First-principles data

Crystal; Symmetry; Method; Remark; Result
Fm-3m BaSe(100) on Cmc21 Ca3Ti2O7(100); -; r2SCAN+rVV10 with HSE06 band edges; -; "valence band offset ΔEv (positive if lower in Ca3Ti2O7) 1.03 eV; conduction band offset ΔEc (positive if lower in Ca3Ti2O7) -0.335 eV"
tetragonal VZrGe; I4/mmm; DFT-r2SCAN; -; "misfit strain for the best symmetry-preserving match to diamond(001) 5.3 %; minimal coincident interface area with diamond(001) within 2% mismatch 57 Å²; misfit strain for the best simple symmetry-preserving match to diamond(001) 5.3 %; epitaxial strain on diamond(001) (best simple lattice match) 5.3 %"
vertical CH/Bi2Se3 heterostructure of monolayers; -; r2SCAN+rVV10 with HSE06 band edges; unreliable, as it has next to no gap; conduction band offset ΔEc (positive if lower in Bi2Se3) 4.11 eV
Hf3Mg/a-ZrO2 interface; -; DFT-r2SCAN; "a learned potential made the glass; this method failed a lab check: effective work function on HfO₂"; metal gate effective work function 3.63 eV
Pm-3m NdHg(110) on a P4/nmm LaOCl(001) substrate; -; r2SCAN+rVV10; this method failed a lab check: work of separation; work of separation per unit area 0.505 J m⁻²
Pmmn Ag3Sn(100) on I4/mmm Hf3Te2(001); -; r2SCAN+rVV10; -; "work of separation per unit area 0.539 J m⁻²; shortest film–substrate distance 3.03 angstrom; contact potential difference (CPD) 0.432 eV"
I-42d CuAlTe2(110) on Pnma Ca2Si(011); -; r2SCAN+rVV10 with HSE06 band edges; -; "valence band offset ΔEv (positive if lower in Ca2Si) -0.501 eV; conduction band offset ΔEc (positive if lower in Ca2Si) 0.934 eV"
P63/mmc C(0001) on a P21/c Ba2TiO4(001) substrate; -; r2SCAN+rVV10; -; "shortest film–substrate distance 3.04 angstrom; dipole potential step across the interface 0.00493 eV"
CdS0.3125Se0.125Te0.5625–CdTe heterointerface, strained to MgSe0.3125Te0.6875 (001); -; HSE06 + SOC; -; "conduction band offset ΔEc (positive if lower in CdS0.3125Se0.125Te0.5625) 0.378 eV; valence band offset ΔEv (positive if lower in CdTe) -0.389 eV; calculated energy gap of CdS0.3125Se0.125Te0.5625 1.23 eV; calculated energy gap of CdTe 1.22 eV"
P21/m HfSe3(001) on a P63mc ZnO(11-20) substrate; -; r2SCAN+rVV10; -; "work of separation per unit area 0.415 J m⁻²; shortest film–substrate distance 2.84 angstrom; dipole potential step across the interface -0.737 eV"
Pnma BaCO3(100) grown on P63/mmc MoTe2(0001), coincidence cell 2; -; r2SCAN+rVV10 with HSE06 band edges; -; "valence band offset ΔEv (positive if lower in MoTe2) -1.73 eV; conduction band offset ΔEc (positive if lower in MoTe2) 3.33 eV"
Rh(111) in contact with spinel-structured MgGa2O4(001); -; r2SCAN+rVV10 with HSE06 band edges; -; n-type Schottky barrier 1.91 eV
P4mm PbTiO3(210) on I4/mcm KN3(001); -; r2SCAN+rVV10; -; "work of separation per unit area 0.830 J m⁻²; shortest film–substrate distance 2.07 angstrom; dipole potential step across the interface -1.30 eV"
P63/mmc NiSb(10-11) on P63mc InN(11-20); -; r2SCAN+rVV10; -; "shortest film–substrate distance 1.85 angstrom; dipole potential step across the interface -0.211 eV"
OsRe/a-HfSiO4 interface; -; DFT-r2SCAN; a learned potential made the glass; "vacuum work function of the separated metal slab 4.64 eV; unrelaxed work of adhesion 1.28 J m⁻²"
Au(110)/WSi2N4 monolayer contact; -; r2SCAN+rVV10; -; "rigid work of separation 0.473 J m⁻²; monolayer–substrate separation 2.92 angstrom; WF of the contact 5.03 eV; sheet-induced vacuum level shift -0.866 eV"
Fm-3m Au(110) on an I-43d Sc4C3(110) substrate; -; r2SCAN+rVV10; -; "shortest film–substrate distance 2.15 angstrom; dipole potential step across the interface 1.89 eV"
I41/amd Sn(110) on a R-3m NaScO2(0001) substrate; -; r2SCAN+rVV10; -; "shortest film–substrate distance 3.13 angstrom; dipole potential step across the interface 2.42 eV"
hexagonal SnCu2Li; P63/mmc; DFT-r2SCAN; -; "elastic shear modulus 50 GPa; Young's modulus 125 GPa"
Fm-3m SrS(100) grown on Fm-3m PbS(100), coincidence cell 2; -; r2SCAN+rVV10 with HSE06 band edges; -; "valence band offset ΔEv (positive if lower in PbS) -1.21 eV; conduction band offset ΔEc (positive if lower in PbS) 1.76 eV"
Fm-3m Rh(100) on Fm-3m SrO(100), fit 2; -; r2SCAN+rVV10; this method failed a lab check: work of separation; work of separation per unit area 1.10 J m⁻²
Cmcm CrB(010) on an I41/amd MoB(001) substrate, coincidence cell 2; -; r2SCAN+rVV10; -; "work of separation per unit area 5.64 J m⁻²; shortest film–substrate distance 1.89 angstrom; contact potential difference (CPD) -0.174 eV"
InP–InAlAs (In fraction 0.0625) heterointerface, strained to InP (001); -; HSE06 + SOC; -; "conduction band offset ΔEc (positive if lower in InP) 0.376 eV; valence band offset ΔEv (positive if lower in In0.0625Al0.9375As) -0.101 eV; calculated energy gap of InP 1.38 eV; calculated energy gap of In0.0625Al0.9375As 1.66 eV"
interface between a-Y0.7In0.3O1.5 and 4H-SiC; -; r2SCAN with hybrid band edges; a learned potential made the glass; valence band discontinuity (barrier for holes) 2.08 eV